According to r2SCAN meta-GGA, AcMg6In2 in P4/mmm has a reflectance at 450 nm of 74 %, a reflectance at 550 nm of 71 %, a reflectance at 633 nm of 73 % and a reflectance at 650 nm of 73 %.